DFT results

| Formula | Symmetry | System | Functional | Remark | Marcus-theory energy barrier to electron capture, initial charge +1 [eV] |
|---|---|---|---|---|---|
| monoclinic HfO2 | P21/c | Au on Hf's site, net spin 0 μB at charge +1 and 1 μB at charge 0, in a metastable form at charge 0 | r2SCAN | one charge is never the lowest (negative U); such barriers missed their lab check, and real ones can be far lower | 1.33 |